| compound | functional | remark | nearest-neighbor Rh distance at the step foot [Å] | QTAIM charge at the foot of the step [e] | absolute value of the Hirshfeld magnetic moment at the step's foot [Bohr magnetons] |
|---|---|---|---|---|---|
| lone rhodium adatom at an A step on Rh(111) whose edge has indium in every second site | DFT-PBEsol | the added element's arrangement is assumed | 2.51 | -0.10 | 0.00 |